First-principles data

Mg2Hf2Zr in I4/mmm / r2SCAN / unscreened plasma energy of free electrons: 3.76 eV / least unscreened plasma energy over polarisations: 2.14 eV / lowest plasmon: 14.65 eV / plasmonic quality −ε1/ε2 at 633 nm: 0.37 / sunlight absorbed by an opaque piece: 36 % / daylight through a 10 nm film: 21 %
MgNiIn4 in I4/mcm / r2SCAN / unscreened plasma energy of free electrons: 5.10 eV / least unscreened plasma energy over polarisations: 4.35 eV / lowest plasmon: 12.09 eV / plasmonic quality −ε1/ε2 at 633 nm: 0.35 / sunlight absorbed by an opaque piece: 28 % / daylight through a 10 nm film: 12 %
La3RuPt2Sn3 in P-62m / r2SCAN / unscreened plasma energy of free electrons: 3.01 eV / least unscreened plasma energy over polarisations: 2.93 eV / lowest plasmon: 13.33 eV / sunlight absorbed by an opaque piece: 51 % / daylight through a 10 nm film: 27 % / width of hyperbolic range: 0.00 eV
NpMn2 in Fd-3m / r2SCAN / unscreened plasma energy of free electrons: 2.87 eV / lowest plasmon: 10.18 eV / plasmonic quality −ε1/ε2 at 633 nm: 0.54 / sunlight absorbed by an opaque piece: 36 % / daylight through a 10 nm film: 20 % / mean interband ε2 from 800 to 2500 nm: 51
ScTiCoIr in F-43m / r2SCAN / unscreened plasma energy of free electrons: 3.32 eV / lowest plasmon: 14.50 eV / sunlight absorbed by an opaque piece: 48 % / daylight through a 10 nm film: 17 % / mean interband ε2 from 800 to 2500 nm: 24
SrY3Ag4 in P4/mmm / r2SCAN / unscreened plasma energy of free electrons: 4.81 eV / least unscreened plasma energy over polarisations: 4.73 eV / lowest plasmon: 10.98 eV / plasmonic quality −ε1/ε2 at 633 nm: 0.47 / sunlight absorbed by an opaque piece: 38 % / daylight through a 10 nm film: 52 %
NdRh2B2C in I4/mmm / r2SCAN / unscreened plasma energy of free electrons: 4.66 eV / least unscreened plasma energy over polarisations: 4.32 eV / lowest plasmon: 14.44 eV / sunlight absorbed by an opaque piece: 46 % / daylight through a 10 nm film: 25 % / width of hyperbolic range: 0.00 eV
BaPdSb in P-6m2 / r2SCAN+rVV10 / unscreened plasma energy of free electrons: 4.19 eV / least unscreened plasma energy over polarisations: 1.50 eV / lowest plasmon: 1.58 eV / width of clear window above plasmon: 0.00 eV / plasmonic quality −ε1/ε2 at 633 nm: 0.15 / sunlight absorbed by an opaque piece: 51 %
PaCu2Sn in P6_3/mmc / r2SCAN / unscreened plasma energy of free electrons: 1.69 eV / least unscreened plasma energy over polarisations: 1.06 eV / lowest plasmon: 14.50 eV / sunlight absorbed by an opaque piece: 47 % / daylight through a 10 nm film: 27 % / width of hyperbolic range: 0.00 eV
Cu2AuGeSe4 in I-42m / r2SCAN / unscreened plasma energy of free electrons: 2.71 eV / least unscreened plasma energy over polarisations: 2.62 eV / lowest plasmon: 16.25 eV / sunlight absorbed by an opaque piece: 68 % / daylight through a 10 nm film: 62 % / width of hyperbolic range: 0.00 eV
Hf2ZrCo in Pnma / r2SCAN / unscreened plasma energy of free electrons: 2.10 eV / least unscreened plasma energy over polarisations: 1.88 eV / lowest plasmon: 16.60 eV / plasmonic quality −ε1/ε2 at 633 nm: 0.05 / sunlight absorbed by an opaque piece: 41 % / daylight through a 10 nm film: 20 %
Zr2CuAu in Pmma / r2SCAN / unscreened plasma energy of free electrons: 4.31 eV / least unscreened plasma energy over polarisations: 3.91 eV / lowest plasmon: 13.64 eV / sunlight absorbed by an opaque piece: 45 % / daylight through a 10 nm film: 16 % / width of hyperbolic range: 0.00 eV
Sc6Zn2CN in Fm-3m / r2SCAN / unscreened plasma energy of free electrons: 1.78 eV / lowest plasmon: 13.71 eV / sunlight absorbed by an opaque piece: 56 % / daylight through a 10 nm film: 21 % / mean interband ε2 from 800 to 2500 nm: 14
Cu3Au4Ga in Pmma / r2SCAN / unscreened plasma energy of free electrons: 7.33 eV / least unscreened plasma energy over polarisations: 7.00 eV / plasmonic quality −ε1/ε2 at 633 nm: 1.8 / sunlight absorbed by an opaque piece: 22 % / daylight through a 10 nm film: 41 % / width of hyperbolic range: 0.00 eV
Hf2SbSe2 in R-3m / r2SCAN+rVV10 / unscreened plasma energy of free electrons: 3.05 eV / least unscreened plasma energy over polarisations: 0.81 eV / lowest plasmon: 18.51 eV / interband onset: 0.41 eV / sunlight absorbed by an opaque piece: 60 % / daylight through a 10 nm film: 44 %
Cu8Zn3 in C2/m / r2SCAN / unscreened plasma energy of free electrons: 9.03 eV / least unscreened plasma energy over polarisations: 8.43 eV / lowest plasmon: 10.55 eV / plasmonic quality −ε1/ε2 at 633 nm: 7.6 / sunlight absorbed by an opaque piece: 15 % / daylight through a 10 nm film: 55 %
ScFeRuSi2 in I-4m2 / r2SCAN / unscreened plasma energy of free electrons: 2.76 eV / least unscreened plasma energy over polarisations: 2.58 eV / lowest plasmon: 17.81 eV / sunlight absorbed by an opaque piece: 44 % / daylight through a 10 nm film: 24 % / width of hyperbolic range: 0.00 eV
Ca2PdSn3 in Cm / r2SCAN / unscreened plasma energy of free electrons: 3.14 eV / least unscreened plasma energy over polarisations: 2.63 eV / lowest plasmon: 12.69 eV / sunlight absorbed by an opaque piece: 43 % / daylight through a 10 nm film: 22 % / width of hyperbolic range: 0.00 eV
ScSi in Cmcm / r2SCAN / unscreened plasma energy of free electrons: 3.31 eV / least unscreened plasma energy over polarisations: 2.81 eV / lowest plasmon: 16.16 eV / sunlight absorbed by an opaque piece: 50 % / daylight through a 10 nm film: 30 % / width of hyperbolic range: 0.00 eV
AgGa14Al in P4/mmm / r2SCAN / unscreened plasma energy of free electrons: 9.19 eV / lowest plasmon: 13.77 eV / plasmonic quality −ε1/ε2 at 633 nm: 2.9 / sunlight absorbed by an opaque piece: 8 % / daylight through a 10 nm film: 8 % / width of hyperbolic range: 0.00 eV
Ag4Au2Sn3 in C2/m / r2SCAN / unscreened plasma energy of free electrons: 5.74 eV / least unscreened plasma energy over polarisations: 5.28 eV / lowest plasmon: 10.37 eV / plasmonic quality −ε1/ε2 at 633 nm: 0.55 / sunlight absorbed by an opaque piece: 30 % / daylight through a 10 nm film: 22 %
Ti3CuAl2N in Fd-3m / r2SCAN / unscreened plasma energy of free electrons: 1.62 eV / lowest plasmon: 16.35 eV / sunlight absorbed by an opaque piece: 46 % / daylight through a 10 nm film: 25 % / mean interband ε2 from 800 to 2500 nm: 35
LaRhIrSnP in P4/nmm / r2SCAN / unscreened plasma energy of free electrons: 3.78 eV / least unscreened plasma energy over polarisations: 3.04 eV / lowest plasmon: 16.37 eV / sunlight absorbed by an opaque piece: 50 % / daylight through a 10 nm film: 32 % / width of hyperbolic range: 0.00 eV
BaPt2SnAs in P2_1/m / r2SCAN / unscreened plasma energy of free electrons: 4.08 eV / least unscreened plasma energy over polarisations: 2.33 eV / lowest plasmon: 12.19 eV / plasmonic quality −ε1/ε2 at 633 nm: 0.46 / sunlight absorbed by an opaque piece: 42 % / daylight through a 10 nm film: 36 %